## tetragonal (P42/nmc) Hf0.5Zr0.5O2 with Y on 6.25% of the cation sites, Ce on 3.12% of the cation sites and compensating vacancies on 1.56% of the O sites, stress-free, one quasi-random Zr15Hf14Y2CeO63 cell
PBEsol results
remark: the same calculation in r2SCAN+rVV10 missed its lab check
average clamped static dielectric constant: 45.9
lowest principal low-frequency permittivity at constant strain, electronic plus ionic: 23.8
intermediate principal static dielectric constant at constant strain: 48.2
largest principal static relative permittivity ε^S: 65.8

## N₂H₄ bound to the (001) face of β-Mo₂N terminated by both molybdenum and nitrogen
optB88-vdW//rev-vdW-DF2 results
remark: the same calculation in rev-vdW-DF2 missed its lab check
E_ads (negative if bound): -1.79 eV
formation energy relative to NH₃(g) and H₂(g): 0.09 eV

## OSG network (SiCOH) of composition Si₃₂C₁₆O₄₈H₃₂ whose bridging units are 25% CH₂, one Xe atom, one cell's bottleneck, ring composition 11 Si, 3 C, 8 O, center 1.23 Å from the nearest unperturbed host atom, shortest guest–host distance 2.44 Å (Xe–H)
r2SCAN+rVV10 results
remark: the glass is a bond-switching model
site-to-site jump distance across the barrier: 7.9 Å
max. net displacement of a matrix atom in the diffusion jump: 0.2 Å
barrier height of that single hop above the higher of its two minima, at coarser numerical settings: 2.64 eV
Em of that single hop from its lower-energy site (coarser settings): 2.79 eV

## β-silicon nitride in P6₃/m, hexagonal, substitutional antimony impurity at the nitrogen site (SbN), 3-fold Si-coordinated N site, mean distance 1.74 Å, total magnetic moment 0 μB for q = +2 and 1 μB for q = +1, metastable configuration for q = +2
DD-r2SCAN results
remark: it has rearranged away from the named sites; one charge is never the lowest (negative U); such values missed their lab check
vertical emission energy for radiative electron capture at charge state +2: 3.31 eV
Franck-Condon photoionization energy for electron release from charge +1: 5.89 eV
vertical emission energy for radiative hole capture at charge state +1: 1.06 eV
vertical absorption energy for exciting a valence band electron to the defect at charge +2: 3.64 eV

## reaction Ru(PhEt)(chd)* → Ru(chd)* + PhEt* on Ru(10-11), PhEt: ethylbenzene, chd: 1,3-cyclohexadiene
rev-vdW-DF2 results
remark: this method puts whole depositions too far uphill
reaction energy with each species adsorbed separately: -3.18 eV

## TlMo3Te3 in P63/m, r2SCAN structure
r2SCAN + Boltzmann transport with a constant mean free path results
remark: this method missed its lab check; without dispersion, so weakly bound layers or chains may lie too far apart; its Fermi surface is small, so slight doping could change this greatly; so anisotropic that a polycrystal's value can lie far from the mean; numerically unsure, as it hardly conducts in one direction
apparent carrier concentration from the magnitude of the mean Hall coefficient at 295 K: 0.0134 ×10²² cm⁻³

## gaseous MgI(NH2), name: amidoiodomagnesium
ωB97M-V without VV10//ωB97X-D3(BJ) results
electric dipole moment: 1.87 D

## amorphous SiO₂ surface bearing 4.1 OH groups per nm², reaction [C2F3O2]* + Ru(tmm)(CO)3 → [C2F3O2]Ru(tmm)(CO)2* + CO (Ru(tmm)(CO)3 = tricarbonyl(trimethylenemethane)ruthenium) at a full inhibitor layer of CF3COOH (bound by CF3COOH + OH* → C2O2F3* + H2O; 3.4 per nm²), less one molecule per cell,, A = 1.45 nm² per cell
ωB97M-V//r2SCAN+rVV10 results
remark: not checked against measurements; one patch of a glass that a learned potential made; the slab has a lower form
reaction energy with the products still adsorbed, referenced to the separated reactants: 0.80 eV
ΔE_rxn (separated reactants → separated products): 0.98 eV